Simulation summary

According to HSE06 hybrid DFT, a N_{O}-Ti_{Hf} pair in m-HfO2 (energetically preferred configuration in each charge state) (remark: not checked against measurements) has a min eig(Pij), elastic dipole tensor, q = +3, EF − E_VBM = 0 (positive for expansion) of -6.9 eV, an intermediate principal value of the elastic dipole tensor (positive = expansive) for charge state +3, Fermi level at the VBM of 2.9 eV and a maximum eigenvalue of the elastic dipole tensor Pij for q = +3 and EF = E_VBM (positive = expansive) of 8.4 eV.